First-principles data

HfTi4C2N3 [R3m, no. 160] / r2SCAN+SOC / N(E) within ~0.4 eV of E_F: 0.328 states/eV per atom
Sc4ZrNi5(101) slab [P4/mmm, no. 123], 6.1 Å film / HSE12s / calculated bandgap: 0.00 eV